First-principles data

Within r2SCAN+rVV10 with HSE06 band edges, orthorhombic ZnSiN$_2$(010) covered by wurtzite-derived Zn$_2$PN$_3$(100) is found to have a valence-band offset (Zn$_2$PN$_3$ minus ZnSiN$_2$) of -0.157 eV and a conduction-band offset (Zn$_2$PN$_3$ minus ZnSiN$_2$) of -0.824 eV.
Within r2SCAN+rVV10 with HSE06 band edges, cubic CoAl$_2$O$_4$(100) covered by cubic CdS(100), lattice match 2 is found to have a valence-band offset (CdS minus CoAl$_2$O$_4$) of 1.17 eV and a conduction-band offset (CdS minus CoAl$_2$O$_4$) of -1.81 eV.
an orthorhombic InOF(100)/cubic SiGe(110) junction was studied in r2SCAN+rVV10, where its work of separation per unit area equals 2.05 J/m^2, its shortest distance across the interface equals 1.66 Å and its interface dipole potential step ΔV equals 0.713 eV.
I4/mmm MoSi2(001) on Fm-3m BaS(100) was studied in r2SCAN+rVV10, where its shortest distance across the interface equals 2.63 Å and its interface dipole potential step ΔV equals 1.99 eV.
Within r2SCAN+rVV10 with HSE06 band edges, MoSe$_2$/WTeSe bilayer (remark: this method failed a lab check: barrier for holes) is found to have a valence-band offset (WTeSe minus MoSe$_2$) of 0.212 eV.
Within r2SCAN+rVV10, CsY3ThNi3C9 (Pmn21) (partner: Mg(0001)) is found to have an interfacial adhesion work W$_{adh}$ with Mg(0001) at the r²SCAN+rVV10 level of 0.44 J/m^2, a ratio of work of adhesion to work of cohesion for the interface with Mg(0001) (DFT, r2SCAN+rVV10) of 0.31 and an interfacial energy γ with the magnesium (0001) surface calculated using r2SCAN+rVV10 of 0.53 J/m^2.
foordite SnNb$_2$O$_6$(100) covered by tetragonal SrCu$_2$O$_2$(100) was studied in r2SCAN+rVV10 with HSE06 band edges, where its valence-band offset (SrCu$_2$O$_2$ minus SnNb$_2$O$_6$) equals 0.728 eV and its conduction-band offset (SrCu$_2$O$_2$ minus SnNb$_2$O$_6$) equals 1.34 eV.
a cubic NaBr(100)/tetragonal Ba$_2$ZrO$_4$(001) junction, lattice match 2 was studied in r2SCAN+rVV10, where its work of separation per unit area equals 0.305 J/m^2, its shortest distance across the interface equals 2.30 Å and its interface dipole potential step ΔV equals 0.461 eV.
a NaCl-type NdTe(100)/orthorhombic AlGaN$_2$(010) [wurtzite (10-10)] Schottky contact was studied in r2SCAN+rVV10 with HSE06 band edges (remark: this method failed a lab check: a barrier's change between two metals on one substrate; 4f levels left out), where its electron injection barrier equals 1.93 eV and its hole injection barrier equals 2.45 eV.
a hexagonal FeSn(0001)/trigonal SrMg$_2$Sb$_2$(0001) Schottky contact was studied in r2SCAN+rVV10 with HSE06 band edges (remark: this method failed a lab check: a barrier's change between two metals on one substrate), where its electron injection barrier equals 0.278 eV and its hole injection barrier equals 1.02 eV.
a fluorite ThO$_2$(110)/cubic La$_2$O$_3$(110) junction was studied in r2SCAN+rVV10, where its work of separation per unit area equals 2.49 J/m^2, its shortest distance across the interface equals 2.30 Å and its interface dipole potential step ΔV equals 0.686 eV.
Within r2SCAN+rVV10, monolayer WSSe (Se side down) on Hf(10-10) is found to have a W$_{ad}$ (unrelaxed) of 1.35 J/m^2, an interfacial separation d$_{int}$ of 2.31 Å, a contact work function of 4.01 eV and a vacuum level (VL) shift due to the added sheet of 0.766 eV.
Within r2SCAN+rVV10, Im-3m W(111) on P63/mmc Co(0001) is found to have a work of separation per unit area of 4.35 J/m^2, a shortest distance across the interface of 2.46 Å and a ΔΦ (W relative to Co) of -0.764 eV.
Within r2SCAN+rVV10 with HSE06 band edges, hexagonal CuAlO$_2$(10$\bar{1}$0) covered by orthorhombic Sr$_2$Ta$_2$O$_7$(010) is found to have a valence-band offset (Sr$_2$Ta$_2$O$_7$ minus CuAlO$_2$) of -3.10 eV and a conduction-band offset (Sr$_2$Ta$_2$O$_7$ minus CuAlO$_2$) of -2.24 eV.
Sn$_2$Ti$_{14}$O$_3$ (C2/m) was studied in r²SCAN, where its weight gain in the first step of aluminum uptake equals 3.8 %.
Fm-3m Pt(100) on Fm-3m NaCl(100), fit 2 was studied in r2SCAN+rVV10 with HSE06 band edges (remark: this method failed a lab check: a barrier's change between two metals on one substrate), where its electron injection barrier equals 2.77 eV and its hole injection barrier equals 3.91 eV.
Ta2Si (P6222) was studied in r²SCAN, where its E$_f$ equals -0.60 eV atom⁻¹. As measured, Ta2Si (I4/mcm) has a formation enthalpy of -29.3 kcal/mol (298 K).
Within r2SCAN+rVV10 with HSE06 band edges, Fm-3m CaS(100) on Fm-3m ThO2(111) is found to have a valence-band offset (CaS minus ThO$_2$) of 1.69 eV and a conduction-band offset (CaS minus ThO$_2$) of -0.948 eV.
I41/amd Mo2N(100) on F-43m ZnS(110) was studied in r2SCAN+rVV10 with HSE06 band edges (remark: this method failed a lab check: a barrier's change between two metals on one substrate), where its electron injection barrier equals 1.16 eV and its hole injection barrier equals 2.24 eV.
silicon(IV) oxide (I$\bar{4}$3m) was studied in r²SCAN, where its E$_f$ equals -3.01 eV atom⁻¹. As measured, SiO2 (α-quartz, P3121) has a formation enthalpy of -217 kcal/mol, or -3.14 eV/atom.
the In$_{0.5}$Al$_{0.1875}$Ga$_{0.3125}$As–In$_x$Al$_{1-x}$As (x = 0.5) heterointerface on InP(001) was studied in HSE06+SOC, where its conduction-band offset (In$_{0.5}$Al$_{0.5}$As minus In$_{0.5}$Al$_{0.1875}$Ga$_{0.3125}$As) equals 0.330 eV, its valence-band offset (In$_{0.5}$Al$_{0.1875}$Ga$_{0.3125}$As minus In$_{0.5}$Al$_{0.5}$As) equals 0.169 eV, its theoretical energy gap of In$_{0.5}$Al$_{0.1875}$Ga$_{0.3125}$As equals 0.931 eV and its theoretical energy gap of In$_{0.5}$Al$_{0.5}$As equals 1.43 eV.
an AuCu3-type TmIn$_3$(111)/hexagonal AlN(0001)A Schottky contact, lattice match 2 was studied in r2SCAN+rVV10 with HSE06 band edges (remark: this method failed a lab check: a barrier's change between two metals on one substrate; 4f levels left out), where its electron injection barrier equals 2.75 eV and its hole injection barrier equals 2.90 eV.
a marcasite-type NiSb$_2$(110)/double perovskite Ca$_3$WO$_6$(10$\bar{1}$) junction was studied in r2SCAN+rVV10, where its shortest distance across the interface equals 1.90 Å and its interface dipole potential step ΔV equals 0.00201 eV.
a monoclinic MoO$_2$(010)/hexagonal GaS(0001) junction was studied in r2SCAN+rVV10, where its shortest distance across the interface equals 3.06 Å and its interface dipole potential step ΔV equals 0.274 eV.
a cubic Laves phase YPt$_2$(100)/hexagonal Co(10$\bar{1}$0) junction was studied in r2SCAN+rVV10, where its work of separation per unit area equals 3.32 J/m^2, its shortest distance across the interface equals 2.41 Å and its ΔΦ (YPt$_2$ relative to Co) equals -0.376 eV.
an orthorhombic Al$_4$CO$_4$(010)/tetragonal GeO$_2$(100) junction was studied in r2SCAN+rVV10, where its work of separation per unit area equals 1.32 J/m^2, its shortest distance across the interface equals 1.70 Å and its interface dipole potential step ΔV equals -1.20 eV.
Within r²SCAN, Al$_4$PtIrNi$_8$Ti$_2$ (Cmm2) is found to have a shear modulus G of 47 GPa and a tensile modulus of 131 GPa.
Within HSE06+SOC, the In$_{0.5625}$Al$_{0.125}$Ga$_{0.3125}$As–In$_{0.5}$Al$_{0.5}$As$_{0.9375}$P$_{0.0625}$ heterointerface on InP(001) is found to have a conduction-band offset (In$_{0.5}$Al$_{0.5}$As$_{0.9375}$P$_{0.0625}$ minus In$_{0.5625}$Al$_{0.125}$Ga$_{0.3125}$As) of 0.476 eV, a valence-band offset (In$_{0.5625}$Al$_{0.125}$Ga$_{0.3125}$As minus In$_{0.5}$Al$_{0.5}$As$_{0.9375}$P$_{0.0625}$) of 0.224 eV, a theoretical energy gap of In$_{0.5625}$Al$_{0.125}$Ga$_{0.3125}$As of 0.771 eV and a theoretical energy gap of In$_{0.5}$Al$_{0.5}$As$_{0.9375}$P$_{0.0625}$ of 1.47 eV.
P63mc ZnO(0001)A on Fd-3m Si(111), fit 2 was studied in r2SCAN+rVV10 with HSE06 band edges, where its valence-band offset (ZnO minus Si) equals -1.04 eV and its conduction-band offset (ZnO minus Si) equals 0.362 eV. Measurements on the interface of ZnO with Si find a valence band offset of 3.37 eV (Si's edge is the higher, film, B-doped hydrogenated microcrystalline Si on Al-doped ZnO, corrected for band bending, hard X-ray photoelectron spectroscopy).
the Ge(111)–PdSi interface was studied in r²SCAN, where its areal energy density of the interface equals 0.615 J/m^2.
Within r2SCAN+rVV10 with HSE06 band edges, P-3m1 MgCl2(0001) on Pnma GeS(100) is found to have a valence-band offset (MgCl$_2$ minus GeS) of -3.89 eV and a conduction-band offset (MgCl$_2$ minus GeS) of 1.42 eV.
Within r2SCAN+rVV10, an oP$_{10}$-CrB$_4$(100)/hexagonal AlN(10$\bar{1}$0) junction is found to have a shortest distance across the interface of 1.56 Å and an interface dipole potential step ΔV of 0.534 eV.